{"formula": "C", "sg": "R-3", "case": "(10-11) surface, 7.1 Å film, hydrogen-capped", "xc": "DFT (PBE)", "ionization energy [eV]": 4.18}